Computed values

Compound & Symmetry & System & Method & Remark & Substitution energy [eV] \\
\hline
Ti2Ag & I4/mmm & Ta substituting for Ag, 1 in 9 & DFT (PBEsol) & - & 1.13 \\
La$_2$Se$_3$ & P2$_1$/m, no. 11 & point defect Te$_{\mathrm{Se}}$ (4-fold site), sublattice concentration 1/24 & vdW-DF-cx & doubtful: it includes the strain energy of another functional's geometry & 0.91 \\
KYSiS4 & P21 & Ba substituting for Y, 1 in 4 & PET-OMat-S (machine-learned potential) & - & 1.67 \\
Rb2PdN2O4Cl2 & Cmce & S substituting for O, 1 in 16 & TM & doubtful: it includes the strain energy of another functional's geometry & 1.85 \\